formula	symmetry	functional	remark	ΔHf [eV atom⁻¹]
tetragonal SnAg₄Au₄	I4/mmm, No. 139	r²SCAN	-	-0.05
Al3B2As5	Imm2	rSCAN	doubtful: it includes the strain energy of another functional's geometry	-0.26
tetragonal Al₃NiMn₂	P4/mmm, No. 123	MACE-MPA-0 (machine-learned potential)	-	-0.42
cubic MnSi₂	Fm-3m, No. 225	OFR2	-	-0.08
orthorhombic Ga₃Zr₂	Cmcm, No. 63	vdW-DF3-opt1	doubtful: it includes the strain energy of another functional's geometry	-0.58
La2S2Te	Immm	r²SCAN	-	-2.29
triclinic CuGe₂O₅	P-1, No. 2	MACE-MPA-0+D3(BJ) (machine-learned potential)	-	-1.51
monoclinic Lu₂SSe₂	C2, No. 5	SevenNet-l3i5 (machine-learned potential)	-	-1.90
Ir2PtNi	I-4m2	PBEsol	-	0.01
hexagonal Pt₃W	P6₃/mmc, No. 194	PBEsol	-	-0.24
monoclinic GaCuMgTe₃	Cm, No. 8	LDA	-	-0.41
monoclinic Ni₂Pt₂PdMn	P2/m, No. 10	PET-OMat-S (machine-learned potential)	-	-0.13
rhombohedral NbHf₄C₃N₂	R-3m, No. 166	r²SCAN	-	-1.48
hexagonal TaW₃S₈	P-6m2, No. 187	LDA	doubtful: it includes the strain energy of another functional's geometry	-1.05
monoclinic As₆S₂Te₇	C2/m, No. 12	r²SCAN+D3(BJ)	-	0.01
YCuSn2S4	P2/m	SevenNet-l3i5 (machine-learned potential)	-	-0.75